Simulation summary

According to PET-OMat-S (machine-learned potential), In2GaAs3 (space group P3m1) has a ΔE_f of -0.24 eV per atom.
According to MACE-MPA-0 (machine-learned potential), hexagonal SrVS3 (space group P63/mmc) has a ΔE_f of -1.28 eV per atom.
At the PBE+D3 level, tetragonal In2GaAlN4 (space group I-4) (remark: doubtful: it includes the strain energy of another functional's geometry) shows a ΔE_f of -0.58 eV per atom.
According to LAK, hexagonal Zr2Al3C4 (space group P63/mmc) (remark: doubtful: it includes the strain energy of another functional's geometry) has a ΔE_f of -0.59 eV per atom.
According to rSCAN, rhombohedral Pb5S2SeTe2 (space group R3m) (remark: doubtful: it includes the strain energy of another functional's geometry) has a ΔE_f of -0.43 eV per atom.
According to DFT-PBEsol, rhombohedral MnZrO3 (space group R-3) has a ΔE_f of -2.59 eV per atom.
According to MACE-MPA-0+D3(BJ) (machine-learned potential), TiSi3O8 (space group C2) has a ΔE_f of -2.98 eV per atom.
At the PBE+D3(BJ) level, trigonal HgZnSTe (space group P3m1) shows a ΔE_f of -0.26 eV per atom.
According to DFT-PBE, hexagonal ScRuP (space group P-62m) has a ΔE_f of -1.20 eV per atom.
According to DFT-r2SCAN, NaAu7O4 (space group C2/m) has a ΔE_f of -0.20 eV per atom.
At the DFT-PBEsol level, rhombohedral Sn2GeSiO6 (space group R3) shows a ΔE_f of -1.94 eV per atom.
According to LAK, tetragonal MoFe2Al (space group I4/mmm) (remark: doubtful: it relaxed to a cell whose proportions differ from the given one's by over 8%) has a ΔE_f of -0.06 eV per atom.
At the MS2 level, cubic AuScGa2 (space group Fm-3m) (remark: doubtful: it includes the strain energy of another functional's geometry) shows a ΔE_f of -0.45 eV per atom.
At the DFT-PBEsol level, hexagonal ThPt5 (space group P6/mmm) shows a ΔE_f of -0.79 eV per atom.
According to RPBE, trigonal Y3Sc2InN6 (space group P3m1) (remark: doubtful: it includes the strain energy of another functional's geometry) has a ΔE_f of -1.23 eV per atom.
According to vdW-DF-cx, orthorhombic HfMoTi2O8 (space group Pmmm) (remark: doubtful: it includes the strain energy of another functional's geometry) has a ΔE_f of -3.02 eV per atom.
According to r²SCAN+rVV10, trigonal Hf3TiS8 (space group P-3m1) has a ΔE_f of -1.80 eV per atom.
According to r²SCAN+rVV10, trigonal TiSn3S8 (space group P-3m1) (remark: doubtful: it includes the strain energy of another functional's geometry) has a ΔE_f of -0.82 eV per atom.
At the PET-OMat-S (machine-learned potential) level, rhombohedral PbLi6Sc (space group R-3m) shows a ΔE_f of -0.04 eV per atom.
At the AM05 level, hexagonal ZrCo6Ge4Si2 (space group P-6m2) shows a ΔE_f of -0.54 eV per atom.
According to SevenNet-0 (machine-learned potential), Y3Ir2Ga2Sb2 (space group C2/m) has a ΔE_f of -0.80 eV per atom.
At the MS2 level, trigonal TaNbC (space group P3m1) (P3m1 site ordering, fraction of unlike pairs = 33%) (remark: doubtful: it includes the strain energy of another functional's geometry) shows a ΔE_f of -0.57 eV per atom.
In experiments on HfO2 (phase not stated), the formation enthalpy is -271.5 kcal/mol (298 K). According to DFT-PBE, rutile hafnium oxide (remark: doubtful: it includes the strain energy of another functional's geometry) has a ΔE_f of -3.54 eV per atom.
At the PET-OMat-S (machine-learned potential) level, rhombohedral Nb4Te3 (space group R-3m) shows a ΔE_f of 0.08 eV per atom.
According to DFT-PBE, cubic Sr2TiZrO6 (space group Fm-3m) (remark: doubtful: it includes the strain energy of another functional's geometry) has a ΔE_f of -3.41 eV per atom.
At the DFT-PBE level, PtFe2 (space group C2/m) shows a ΔE_f of -0.08 eV per atom.
At the DFT (LDA) level, TaSnS2Se2 (space group P-6m2) (remark: doubtful: it includes the strain energy of another functional's geometry) shows a ΔE_f of -0.52 eV per atom.
According to rSCAN, an atomically thin sheet of MoReS2Se2 (remark: doubtful: it includes the strain energy of another functional's geometry) has a ΔE_f of -0.56 eV per atom.
At the DFT (LDA) level, tetragonal GeZrO3 (space group I4/m) (remark: doubtful: it includes the strain energy of another functional's geometry) shows a ΔE_f of -2.61 eV per atom.
According to SevenNet-0 (machine-learned potential), orthorhombic Fe3Co7 (space group Amm2) has a ΔE_f of -0.02 eV per atom.
According to MACE-MPA-0 (machine-learned potential), PbSiO4 (space group P21) has a ΔE_f of -1.85 eV per atom.
According to DFT-PBEsol, cubic VRuSi (space group F-43m) has a ΔE_f of -0.25 eV per atom.